Simulation summary

amorphous In-Ga-Zn-O (In:Ga:Zn = 5:1:6), O atom (neighbours Zn at 1.95 Å (which has 4 O), Zn at 2.18 Å (5 O), Zn at 2.21 Å (5 O), In at 2.29 Å (6 O)), defect-free quenched configuration #5, spectral broadening 1 eV, measured ZnO peak used as the energy calibration standard by r2SCAN with a full core hole (remark: such values missed their lab check; a learned potential made the glass) → onset of the O K-edge absorption (where the cross-section reaches 0.25 Mb) 531.46 eV, centroid of the O K-edge absorption (over 528 to 548 eV) 537.94 eV, peak energy of the O K-edge absorption (1st of 3 peaks) 534.2 eV, peak energy of the O K-edge absorption (2nd of 3 peaks) 537.2 eV, peak energy of the O K-edge absorption (3rd of 3 peaks) 544.5 eV
amorphous In-Zn oxide (In:Zn = 5:1), O atom (neighbours Zn at 2.03 Å (which has 4 O), In at 2.15 Å (5 O), In at 2.28 Å (5 O), In at 2.32 Å (5 O); 2.6 Å from the defect) at an O vacancy (charge +2; the missing O was bonded to 4 In and 1 Zn; nearest metals Zn at 2.2 Å, In at 2.5 Å, In at 2.6 Å, In at 2.7 Å and In at 2.8 Å), 1 eV broadening, energy scale calibrated to ZnO's measured peak by LAK with a full core hole on r2SCAN geometries (remark: such values missed their lab check; a learned potential made the glass) → onset of the O K-edge absorption (where the cross-section reaches 0.25 Mb) 531.29 eV, centroid of the O K-edge absorption (over 528 to 548 eV) 537.97 eV, peak energy of the O K-edge absorption (1st of 3 peaks) 533.4 eV, peak energy of the O K-edge absorption (2nd of 3 peaks) 536.6 eV, peak energy of the O K-edge absorption (3rd of 3 peaks) 541.2 eV
amorphous In-Ga-Zn-O (In:Ga:Zn = 1:4:1), O atom (neighbours Ga at 1.86 Å (which has 5 O), Ga at 1.87 Å (5 O), Ga at 1.94 Å (5 O); 2.64 Å from the defect) at an O vacancy (charge 0; the missing O was bonded to 1 In, 1 Ga and 1 Zn; nearest metals In at 2.3 Å, Zn at 2.3 Å, Ga at 2.6 Å, Ga at 2.6 Å and Zn at 3.2 Å), 1 eV smearing, energy calibration from the experimental ZnO peak position by LAK with a full core hole on r2SCAN geometries (remark: such values missed their lab check; a learned potential made the glass; it may ionize in a larger cell; includes a lasting rearrangement of the glass) → onset of the O K-edge absorption (where the cross-section reaches 0.25 Mb) 532.27 eV, centroid of the O K-edge absorption (over 528 to 548 eV) 539.66 eV, peak energy of the O K-edge absorption (1st of 3 peaks) 534.0 eV, peak energy of the O K-edge absorption (2nd of 3 peaks) 536.9 eV, peak energy of the O K-edge absorption (3rd of 3 peaks) 542.2 eV
low-density a-InGaZnO4 model with ρ = 4.75 g·cm⁻³, O atom (neighbours Zn at 1.89 Å (which has 4 O), Zn at 1.92 Å (4 O), In at 2.03 Å (6 O)), defect-free quenched configuration #7, spectral broadening 1 eV, measured ZnO peak used as the energy calibration standard by LAK with a full core hole on r2SCAN geometries (remark: such values missed their lab check; a learned potential made the glass) → onset of the O K-edge absorption (where the cross-section reaches 0.25 Mb) 531.36 eV, centroid of the O K-edge absorption (over 528 to 548 eV) 538.44 eV, peak energy of the O K-edge absorption (1st of 2 peaks) 535.2 eV, peak energy of the O K-edge absorption (2nd of 2 peaks) 546.0 eV